Q: What does r2SCAN+rVV10 give for the reaction Hf-O + CH3OH → Hf-OCH3 + H-O of one molecule with one Hf-O bond in amorphous-phase HfSiO4 (at one 1.98 Å bond picked for a low transition state, with the attacked Hf bonded to 6 O, and the leaving O to 1 Si and 1 Hf at an angle of 142° to the bond) (remark: a learned potential made the glass; other bonds change too; the attacked bond doesn't fully break)?
A: The ZPE correction to the reaction energy (from the gas-phase molecule and pristine glass) is 0.09 eV.